DFT results

r2SCAN with half a core hole gives an O atom (of a hydroxyl; neighbours Ga at 1.93 Å (which has 4 O), In at 2.21 Å (5 O); H at 0.974 Å; 0.97 Å from the defect) at interstitial H (charge +1; as a hydroxyl; nearest metals Ga at 2.4 Å, Ga at 2.6 Å, In at 2.6 Å, Zn at 2.8 Å and In at 3.3 Å) in amorphous indium gallium zinc oxide with an atomic ratio of In:Ga:Zn = 1:4:1 (remark: such values missed their lab check; a learned potential made the glass; includes a lasting rearrangement of the glass) a change in oxygen K-edge X-ray absorption onset energy from that of the same atom without the defect of 2.07 eV and a shift in the center of gravity of the O K-edge absorption relative to the same atom without the defect of 1.27 eV.

HSE06 on r2SCAN geometries gives BAs (F-43m) with 6.25% of the As atoms replaced by C (2.3×10²¹ cm⁻³) (periodically repeated neutral dopants, lattice constants fixed at the undoped r2SCAN values, no SOC) (remark: this method missed its lab check) a calculated ΔEg on doping (host-like band edges) of -0.070 eV.

ωB97M-V//ωB97X-D3(BJ) predicts that the vapor-phase conversion of Pt(CH2CHCH2)2 into PtH(CH2CHCH2)2(CH3O) via CH3OH oxidative addition (remark: this method missed its lab check on activation energies) has an activation enthalpy at 298 K relative to the separated reactants on the singlet surface of 193.6 kJ/mol.

r2SCAN gives Ga_As–Si_As in zinc blende gallium arsenide in F-43m, #216 (net charge -1 e) a Bader effective charge of an individual Ga atom at a distance of 4.2 Å from the defect center of 0.51 e, an As Bader charge (mean of 2 atoms, 5.2 Å from defect centre) of -0.66 e, an As Bader charge (mean of 2 atoms, 5.3 Å from defect centre) of -0.67 e and a Bader effective charge of an individual As atom at a distance of 5.9 Å from the defect center of -0.65 e.

PBEsol gives the band of the Si-O stretch of OH bonded to Si (mixed with the bend of OH bonded to Si; motion of the slab's own bonds; 6 modes per cell) at the reacting site before the step O-H* + SiMe3(NEt2) → O-SiMe2(NEt2)* + CH4 on Q³ α-cristobalite SiO2(101) surface (4.9 SiOH nm⁻²) (1.6 nm² supercell) (remark: such values missed their lab check in r2SCAN+rVV10) an intensity-weighted band centre (harmonic) of 906 cm-1.

rev-vdW-DF2//r2SCAN+rVV10 predicts that the reaction Y* + 3 F* + HI(g) → Y vacancy + YF2I(g) + HF(g) at a top Y atom (originally bonded to 3 O and 3 F) on fluorinated bixbyite Y2O3(111), with 3.1 F per nm² (1.94 nm² cell) (remark: r2SCAN+rVV10 missed its lab check on which materials etch) has an energy of the overall reaction per atom removed of 7.99 eV.

BEEF-vdW on rescaled rev-vdW-DF2 geometries predicts that outward diffusion of O at the TiN(100) surface (1.4 O atoms/nm², from the most stable subsurface site within 2.15 Å of the surface to the most stable surface site) (remark: not checked against measurements; a host atom moved far off its site) has an Ea (overall, without ZPE) of 0.02 eV.

r2SCAN predicts that interstitial O in β-Ga2O3 in C2/m (net spin 1 μB at charge -1 and 0 μB at charge -2, in a metastable form at charge -2) (remark: one charge is never the lowest (negative U); a lower electronic state was found; the carrier changes its orbital on the way; the host also self-traps holes; from an extrapolated curve; such barriers missed their lab check, and real ones can be far lower) has a hole capture barrier Eb (classical, CCD, initial charge state q = -2) of 0.08 eV.